Simulation summary

Ga1 Nb6 Pb1 (Pm-3)
functional: MS2
mean density of states in a window of roughly ±0.2 eV centred on E<sub>F</sub>: 1.455 states/eV per atom

CsCl-type ruthenium monoaluminide, ε<sub>biax</sub> = -0.8% in the (110) plane
functional: HISS+SOC
mean density of states in a window of roughly ±0.2 eV centred on E<sub>F</sub>: 0.557 states/eV per atom
mean Fermi speed: 6.974 10⁵ m/s
energy difference ΔE with respect to the unstrained lattice: 2.332 meV/atom
mean in-plane normal stress in the tension-positive convention: -3.719 GPa

Nb2 S1 Si1 Te1 (P3m1)
functional: optB88-vdW
mean density of states in a window of roughly ±0.2 eV centred on E<sub>F</sub>: 0.385 states/eV per atom

Hf1 S2 Sn1 Te2 (P-3m1)
functional: r2SCAN
mean density of states in a window of roughly ±0.2 eV centred on E<sub>F</sub>: 0.168 states/eV per atom

Hf2BiAs (R-3m)
functional: WC
mean density of states in a window of roughly ±0.2 eV centred on E<sub>F</sub>: 0.429 states/eV per atom
mean Fermi speed: 4.042 10⁵ m/s

Mo2 N2 Nb1 Si1 (P4mm)
functional: vdW-DF-cx
mean density of states in a window of roughly ±0.2 eV centred on E<sub>F</sub>: 0.735 states/eV per atom

Hg3 Mg1 Sr2 (Cm)
functional: r2SCAN
mean density of states in a window of roughly ±0.2 eV centred on E<sub>F</sub>: 0.663 states/eV per atom
G<sub>Hill</sub>: 11.40 GPa
polycrystalline Young's modulus (Hill): 30.90 GPa
Hill-averaged Poisson ratio: 0.355
longitudinal acoustic velocity (polycrystalline average): 2.559 km s⁻¹
S-wave velocity of the polycrystalline material: 1.212 km s⁻¹

Ru2PtAl3 (P4/mmm), at 5 GPa
functional: r2SCAN
mean density of states in a window of roughly ±0.2 eV centred on E<sub>F</sub>: 0.416 states/eV per atom

Pd1 Ru1 Ti6 (Pm-3)
functional: PBEsol
mean density of states in a window of roughly ±0.2 eV centred on E<sub>F</sub>: 1.375 states/eV per atom

Hf2NbSe2Te4 (P3m1), +4.5% biaxial strain in the (0001) plane
functional: revTPSS
mean density of states in a window of roughly ±0.2 eV centred on E<sub>F</sub>: 0.442 states/eV per atom

L12 PtNi<sub>3</sub>, sheared by +3.6% between the [110] and [001] axes
functional: WC
mean density of states in a window of roughly ±0.2 eV centred on E<sub>F</sub>: 1.660 states/eV per atom
mean Fermi speed: 2.465 10⁵ m/s
spin polarisation of the electronic states near the Fermi level: -59.29 %
maximum site-projected spin moment: 0.666 Bohr magnetons
energy difference ΔE with respect to the unstrained lattice: 6.702 meV/atom
stress in shear: 5.020 GPa

O1 Zr3 (R-3c)
functional: LDA
mean density of states in a window of roughly ±0.2 eV centred on E<sub>F</sub>: 0.463 states/eV per atom

Sr2Au3Ag4 (Fmmm), -0.75% uniaxial strain along [001]
functional: r2SCAN+SOC
mean density of states in a window of roughly ±0.2 eV centred on E<sub>F</sub>: 0.338 states/eV per atom

C1 Mo3 Si1 (Cmcm)
functional: rVV10
mean density of states in a window of roughly ±0.2 eV centred on E<sub>F</sub>: 0.690 states/eV per atom

CrPd2Ag (P4/mmm), at 4 GPa
functional: OFR2
mean density of states in a window of roughly ±0.2 eV centred on E<sub>F</sub>: 0.686 states/eV per atom
mean Fermi speed: 3.709 10⁵ m/s
spin polarisation of the electronic states near the Fermi level: 64.91 %
maximum site-projected spin moment: 3.376 Bohr magnetons

Be2 Se3 Sn3 Te2 (R3m), at a pressure of 4 GPa
functional: r2SCAN
mean density of states in a window of roughly ±0.2 eV centred on E<sub>F</sub>: 0.293 states/eV per atom

Al1 Ni1 Tc1 Ti1 (F-43m), lattice fixed to that of TiTcPtAl
functional: PBEsol
mean density of states in a window of roughly ±0.2 eV centred on E<sub>F</sub>: 0.222 states/eV per atom
mean Fermi speed: 2.605 10⁵ m/s
G<sub>Hill</sub>: 80.97 GPa
polycrystalline Young's modulus (Hill): 204.7 GPa
c<sub>11</sub>: 256.4 GPa
c<sub>12</sub>: 88.88 GPa

Hf1 Mo1 S2 Te2 (P3m1)
functional: MS-PBEl
remark: doubtful: the average over energy may be far from the value at the Fermi level itself, and can even change the other way
mean density of states in a window of roughly ±0.2 eV centred on E<sub>F</sub>: 0.385 states/eV per atom

Mg7 Zn1 (P-6m2), under uniaxial strain of +1% in the [1-100] direction
functional: r2SCAN
remark: doubtful
mean density of states in a window of roughly ±0.2 eV centred on E<sub>F</sub>: 0.287 states/eV per atom

Cr3 Mn2 Mo2 Ru1 (Pmmm), at a pressure of 6 GPa
functional: WC
remark: doubtful
mean density of states in a window of roughly ±0.2 eV centred on E<sub>F</sub>: 0.997 states/eV per atom
spin polarisation of the electronic states near the Fermi level: 44.82 %
maximum site-projected spin moment: 2.715 Bohr magnetons

Al2 Mn3 Si1 (Cmmm)
functional: HSE06
mean density of states in a window of roughly ±0.2 eV centred on E<sub>F</sub>: 0.429 states/eV per atom
spin polarisation of the electronic states near the Fermi level: -38.19 %
maximum site-projected spin moment: 3.249 Bohr magnetons

Ge1 Pb1 Pt5 (P4/mmm)
functional: r2SCAN
mean density of states in a window of roughly ±0.2 eV centred on E<sub>F</sub>: 0.138 states/eV per atom
G<sub>Hill</sub>: 59.74 GPa
polycrystalline Young's modulus (Hill): 162.5 GPa
c<sub>11</sub>: 263.7 GPa
c<sub>12</sub>: 185.4 GPa
c<sub>13</sub>: 147.9 GPa

Mo1 Pt2 Se4 Te2 (Cm)
functional: r2SCAN+rVV10
remark: doubtful: the average over energy may be far from the value at the Fermi level itself, and can even change the other way
mean density of states in a window of roughly ±0.2 eV centred on E<sub>F</sub>: 0.491 states/eV per atom

TiCo5 (F-43m), on the lattice of HfCo5
functional: PBEsol
remark: doubtful
mean density of states in a window of roughly ±0.2 eV centred on E<sub>F</sub>: 1.236 states/eV per atom
spin polarisation of the electronic states near the Fermi level: -70.33 %
G<sub>Hill</sub>: 84.07 GPa
polycrystalline Young's modulus (Hill): 216.4 GPa
c<sub>11</sub>: 262.1 GPa
c<sub>12</sub>: 123.1 GPa